Simulation summary

Compound  Space group  Case  Theory  Remark  Result
tetragonal TiBaO₃  -  neutral Hᵢ, 40-atom simulation cell  DFT-PBEsol  -  total spin magnetic moment of the cell 1 Bohr magnetons; largest single-site spin moment (m_max) 0.290 Bohr magnetons
ordered W₀.₅Mo₀.₅Se₂  P-6m2  neutral Se_Mo, 24-atom simulation cell  PBE+D3(BJ)  doubtful: the moment doesn't fit the electron count, so bands are partly filled on this k-mesh  total spin magnetic moment of the cell 0.625 Bohr magnetons; largest single-site spin moment (m_max) 0.208 Bohr magnetons
Cd3Zn3TeS2Se3  P31m  neutral Cd vacancy, 36-atom cell  PBE0  doubtful  total spin magnetic moment of the cell 2 Bohr magnetons
Zr₃Si₃N₈  R3  O_N (next to 3 Zr), substitution level 1/16  WC  doubtful: the moment doesn't fit the electron count, so bands are partly filled on this k-mesh  total spin magnetic moment of the cell 0.629 Bohr magnetons; largest single-site spin moment (m_max) 0.053 Bohr magnetons
AlIn₂P₂Sb  I-4m2  Pb_In, substitution level 1/10  BLYP  doubtful  total spin magnetic moment of the cell 0.500 Bohr magnetons; largest single-site spin moment (m_max) 0.050 Bohr magnetons
wurtzite ZnO  P6₃mc  neutral V_Zn, 36-atom simulation cell  DFT (r2SCAN)  -  total spin magnetic moment of the cell 2 Bohr magnetons; largest single-site spin moment (m_max) 0.261 Bohr magnetons
ordered Al₁.₅Ga₀.₅O₃  R3  neutral V_Al (site 3 of 3), 40-atom simulation cell  DFT-PBEsol  -  total spin magnetic moment of the cell 2.999 Bohr magnetons; largest single-site spin moment (m_max) 0.336 Bohr magnetons
15R-ZnS  R3m  Ga substituting for Zn (site 4 of 5), 1 in 20  DFT-PBEsol  doubtful: the moment doesn't fit the electron count, so bands are partly filled on this k-mesh  total spin magnetic moment of the cell 0.702 Bohr magnetons; largest single-site spin moment (m_max) 0.137 Bohr magnetons